DFT results

formula & space group & system & theory & remark & result \\
\hline
α-quartz SiO2 & P3221 & C on O's site next to interstitial Cu, net spin 1 μB at charge 0 and 0 μB at charge -1, in a metastable form at charge 0 & r²SCAN & one vibration describes it poorly; such values missed their lab check & mean number of phonons emitted (Huang–Rhys factor) on relaxing in charge state 0 from the charge -1 geometry 30; effective harmonic phonon energy of the q = 0 potential energy curve in the 0/-1 configuration coordinate diagram 29 meV; mean number of phonons emitted (Huang–Rhys factor) on relaxing in charge state -1 from the charge 0 geometry 34; effective harmonic phonon energy of the q = -1 potential energy curve in the 0/-1 configuration coordinate diagram 28 meV; free-to-bound emission linewidth at 0 K (electron capture in charge state 0) 0.49 eV; FWHM at 0 K of the luminescence from hole capture by a centre of charge -1 0.49 eV \\
hydroxylated ($\bar{1}$11) surface of monoclinic HfO$_{2}$ with 2.3 terminal OH/nm² and 2.3 bridging OH/nm² & - & band of the Hf-O stretch of OH bonded to two Hf (one mode per cell) at the reacting site after the step O-MoF5* + H2O → O-MoF4(OH)* + HF (earlier: MoF6 binds at O-H and loses F as HF), 1.3 nm² per periodic cell & r²SCAN+rVV10 & other bonds also changed, which the equation doesn't show; the product may have lower forms & mean internuclear distance r of the bonds taking part in the stretch 2.099 Å; k$_{∥}$ (Cartesian, interatomic, along the bond) 8.5 eV/Å² \\